Simulation summary

| crystal | space group | system | method | result |
|---|---|---|---|---|
| TlNbSe3 | Cmc21 | - | r2SCAN+rVV10 | BTE-calculated LTC along the a axis at 300 K using r2SCAN 2.43 W/m-K; r2SCAN lattice thermal conductivity κ_L in the b direction at 300 K from the phonon Boltzmann equation 0.39 W/m-K; lattice thermal conductivity along the c axis at 300 K (BTE, r2SCAN) 0.66 W/m-K; MFP below which phonons contribute 50% of κ_lat at 300 K (r²SCAN, BTE) 3.8 nm; average lattice thermal conductivity κ_L at 300 K without isotope scattering (Boltzmann transport equation, r2SCAN) 1.18 W/m-K; four-phonon (4ph) share of scattering among the phonons responsible for heat transport at 300 K from the Peierls–Boltzmann equation in r2SCAN 16.0 % |
| Y2Ge2O7 | C2/m | - | r2SCAN meta-GGA | bulk modulus B 132 GPa |
| InNb4O5F | P4/mmm | - | r2SCAN meta-GGA | bulk modulus B 160 GPa |
| NaInSb3As | Pnma | temperature: 600, bands: hse06, carriers: electrons, doping: 19 | AMSET without the carriers' screening of phonons (r2SCAN's bands fitted to HSE06's, with spin-orbit coupling) | AMSET electron drift mobility at T = 600 K 31 cm²/(V s); AMSET electron mobility along the second-best axis at 600 K 33 cm²/(V s); polar optical phonon (POP) fraction of intrinsic electron scattering at 600 K 89 %; 1/τ_POP (electrons, pure crystal, 600 K) 100.3 per ps; electron drift mobility μ computed using AMSET at a carrier density of 10¹⁹ cm⁻³ and 600 K 28 cm²/(V s); electrical conductivity at an electron concentration of 10¹⁹ cm⁻³ and 600 K (AMSET) 44 S/cm |
| CuZnO2 | C2 | - | r2SCAN+U | bulk modulus B 132 GPa |
| Co3B4 | P-4m2 | - | r2SCAN meta-GGA | crystallographic density D_x 6.89 g/cc; cohesive energy of the solid 5.68 eV per atom; density of states at the Fermi level 0.44 per eV per atom |
| Bi6PoTe2 | P-3m1 | - | r2SCAN+D4 | V/N 34.6 Å^3/atom |
| Li16Cu5Al11 | I-43m | - | r2SCAN meta-GGA | V/N 14.4 Å^3/atom |
| Li2Al2Ta2O9 | P-3c1 | - | r2SCAN meta-GGA | crystallographic density D_x 6.54 g/cc; signed distance to the hull of all other phases (positive above) 85 meV atom⁻¹; cohesive energy of the solid 6.42 eV per atom |
| BaB3N3F2 | P-3 | - | r2SCAN meta-GGA | calculated E_g^dir 5.31 eV; calculated band gap with SOC 5.07 eV |
| Fe2NiH | I4/mmm | - | r2SCAN meta-GGA | V/N 9.1 Å^3/atom |
| CsZnBrCl2 | Pnma | - | r2SCAN+rVV10 | net magnetic moment μ 0.00 μB per atom |